Crystal & Space group & System & Method & Remark & Result \\
\hline
cation-deficient rocksalt Zn0.67Mg0.33O with 4.17% Ga and 2.08% compensating vacancies on the cation sublattice & - & zero stress, one Zn29Mg16Ga2O48 special quasirandom structure (SQS) & r2SCAN+rVV10 & - & volume per cation site 18.93 Å³ \\
Ga-Zn-O in the amorphous phase (Ga:Zn at. ratio 1:1) & - & O atom (neighbours Ga at 1.87 Å (which has 4 O), Zn at 1.90 Å (3 O), Zn at 1.97 Å (4 O), Zn at 2.15 Å (4 O); 2.75 Å from the defect) at an O vacancy (charge +2; the missing O was bonded to 4 Zn; nearest metals Zn at 2.3 Å, Zn at 2.5 Å, Zn at 2.7 Å, Zn at 2.7 Å and Ga at 3.3 Å), broadened by 1 eV, energy scale aligned to the experimental peak of ZnO & r2SCAN with half a core hole & such values missed their lab check; a learned potential made the glass & onset of the O K-edge absorption (where the cross-section reaches 0.25 Mb) 532.27 eV; centroid of the O K-edge absorption (over 528 to 548 eV) 539.17 eV; peak energy of the O K-edge absorption (1st of 5 peaks) 534.4 eV; peak energy of the O K-edge absorption (2nd of 5 peaks) 536.1 eV; peak energy of the O K-edge absorption (3rd of 5 peaks) 537.6 eV; peak energy of the O K-edge absorption (4th of 5 peaks) 541.8 eV \\
aqueous reaction in which a water molecule cleaves the B-O bond of B(OH)2-OSi(OH)3 (model cluster for borosilicate glass) & - & +6 explicit H2O, pure H2O, associative & LC-ωPBE-D3(BJ)/SMD//B3LYP-D4 & this method missed its lab check & Gibbs energy barrier at 25 °C (largest rise from the reactants or any minimum reached first) 39.2 kJ/mol; log10 of the Eyring rate per bond in s⁻¹ (25 °C, in pure water) 5.9 \\
Rh & Fm-3m & brittle cleavage along a (111) sheet of Mn solutes occupying Rh lattice sites, manganese sheet concentration 4.0/nm², equivalent to 1 in every 4 primitive planar cells, neutral supercell, split at an interlayer distance of 2.19 Å & r2SCAN & r2SCAN probably overstates the clean faces' magnetism & rigid separation energy (rigidly separated, far apart) 4.492 J/m² \\